First-principles data

Crystal & Symmetry & Case & Method & Remark & Result & lab value \\
\hline
Zr4GeC2As & P-6m2 & - & DFT (LDA) & - & average DOS within approximately ±0.2 eV of the Fermi level 0.373 states/eV per atom & - \\
wolframite-type scandium niobate(010) & P2/c, No. 13 & d_slab = 5.7 Å & DFT (r2SCAN) & doubtful: the cells may differ in a second way, such as a distortion that only some of them made, so their differences needn't come from the stated change & specific surface energy 0.91 J/m2 & - \\
Mg1 Mn1 O6 Pb1 Zn1 & R3, No. 146 & - & DFT (r2SCAN) & - & magnetic moment per atom 0.30 μ_B/atom & - \\
B1 Ga2 La1 Ru2 & P4/mmm, No. 123 & neutral Ga monovacancy (V(Ga)), cell size N_atoms = 24 & hybrid DFT (HSE06) & - & average DOS within approximately ±0.4 eV of the Fermi level 0.331 states/eV per atom & - \\
TaNb2Ge2 & P4/mbm & Al substituting for Ge, 1 in 12 & hybrid DFT (HSE06) & - & average DOS within approximately ±0.4 eV of the Fermi level 0.405 states/eV per atom & - \\
Mg1 Ni1 & P6_3/mmc, No. 194 & neutral interstitial C atom (C(i)), cell size N_atoms = 36 & TASK & - & average DOS within approximately ±0.4 eV of the Fermi level 0.557 states/eV per atom & - \\
Ag2 Ge1 S4 Sr1(001) & I222, No. 23 & d_slab = 7.6 Å & DFT-PBEsol & - & specific surface energy 0.33 J/m2 & - \\
Ir1 Pt1 Sc2(110) & P4/mmm, No. 123 & d_slab = 9.1 Å & MACE-MPA-0 (machine-learned potential) & - & specific surface energy 1.29 J/m2 & - \\
manganese sulfide (MnS) & Cmc2_1, No. 36 & Cl at the S position (Cl(S)), substitution level 1/16 & DFT-PBEsol & - & lattice parameter a 3.831 Å; b lattice parameter 6.396 Å; c-axis length 6.311 Å; average nearest-neighbor distance at the 4-coordinate dopant site 2.525 Å; relative variation of the volume per atom 0.110 % & - \\
Cu4 In1 Pd1 & F-43m, No. 216 & Ga at the In position (Ga(In)), substitution level 1/4 & DFT (r2SCAN) & - & average DOS within approximately ±0.4 eV of the Fermi level 0.350 states/eV per atom & - \\
Lu1 O3 Y1 & Cm, No. 8 & Ti at the Lu position (Ti(Lu)) (site 2 of 3), substitution level 1/6 & r2SCAN+rVV10 & - & total spin magnetic moment of the cell 1 Bohr magnetons; largest local spin magnetic moment μ_spin 0.746 Bohr magnetons & - \\
Ag1 Au4 Pt1(010) & Cmc2_1, No. 36 & d_slab = 14.8 Å & r2SCAN+SOC & doubtful: it includes the strain energy of another functional's geometry & specific surface energy 1.05 J/m2 & - \\
ScPt5P & P4/mmm & neutral P vacancy, 28-atom cell, from the pure elements & DFT-PBEsol & - & defect formation enthalpy ΔHf 3.22 eV & - \\
I1 K1 O3(100) & P2_1/m, No. 11 & d_slab = 8.3 Å & hybrid DFT (HSE06) & - & calculated band gap 4.67 eV & bulk I1 K1 O3 (P1): optical gap = 4.02 eV (single crystal, 298 K, optical absorption edge) \\
AsTe2 & P21 & neutral As vacancy (site 1 of 2), 36-atom cell, As-rich & rVV10 & - & defect formation enthalpy ΔHf 1.01 eV & - \\
Al2Se3 & - & (110) film, about 7 Å thick, with S for the outermost Se & DFT (r2SCAN) & - & E_vac − E_VBM 6.77 eV & - \\
Al2 Ni1 Y1(100) & Cmmm, No. 65 & d_slab = 10.4 Å & DFT (r2SCAN) & - & work function φ 4.23 eV & - \\
orthorhombic BaH4P2O8 & - & - & DD-PBE0 & - & calculated width of the largest electronic gap close to EF 9.904 eV; calculated HOMO-LUMO gap 9.904 eV & - \\
orthorhombic lanthanum yttrium oxide(001) & Pnma, No. 62 & d_slab = 8.8 Å & hybrid DFT (HSE06) & - & calculated minimum direct energy gap 4.719 eV & - \\
H6 Na2 O6 Pt1 & P-3, No. 147 & 2D sheet, 2-layer slab & DFT (LDA) & - & conduction band minimum below the vacuum level 2.03 eV & - \\
Pt3 Se6 Ta1 Te2 & P3m1, No. 156 & neutral Te on the Pt site (Te(Pt)) (site 3 of 3), cell size N_atoms = 36 & rVV10 & - & average DOS within approximately ±0.4 eV of the Fermi level 0.442 states/eV per atom & - \\
As3 B1 Ga4 Sb2(11-20) & R3m, No. 160 & d_slab = 6.0 Å & DFT (r2SCAN) & - & conduction band minimum below the vacuum level 4.83 eV & - \\
Ti2NbSn & Ama2 & (110) surface, 6.4 Å film & DFT (r2SCAN) & - & work function φ 3.80 eV & - \\
Au2 Pd1 Sn4(110) & C2/m, No. 12 & d_slab = 11.7 Å & r2SCAN+SOC & - & average DOS within approximately ±0.2 eV of the Fermi level 0.402 states/eV per atom & - \\
Ba1 Se4 Ti1 Zn1(100) & P4/nbm, No. 125 & d_slab = 8.1 Å & vdW-DF-cx & - & conduction band minimum below the vacuum level 4.04 eV & - \\
FrNa2Bi & - & (010) film, about 8 Å thick (on the ordered crystal's own axes) & hybrid DFT (HSE06) & - & calculated band gap 0.58 eV & - \\
titanium monoxide (TiO) & P-62m, No. 189 & Ga at the Ti position (Ga(Ti)) (6-fold site), substitution level 1/18 & DFT-PBEsol & - & average DOS within approximately ±0.4 eV of the Fermi level 0.179 states/eV per atom & - \\
B7 N4 P3 & Cm, No. 8 & 2D sheet, thickness 1 layer & DFT (r2SCAN) & - & calculated band gap 1.36 eV & - \\
Cr3 Te8 Ti1 & R-3m, No. 166 & 2D sheet, 2-layer slab & rev-vdW-DF2 & - & work function φ 5.20 eV & - \\
GeSi13C2 & Cm & - & DFT (r2SCAN) & - & lattice parameter a 12.77 Å; b lattice parameter 7.313 Å; c-axis length 6.384 Å & - \\
Ge2 Mo1 Si4 Ta2(001) & C2, No. 5 & d_slab = 6.6 Å & DFT-PBEsol & - & calculated band gap 0.00 eV & - \\
NaSmTe2 & R-3m & (11-20) surface, 4.5 Å film & DFT-PBEsol & - & average nearest-neighbor distance ⟨dNN⟩ 3.017 Å; distance between the top and bottom atomic planes of the slab 2.617 Å; smallest interatomic separation 2.990 Å & - \\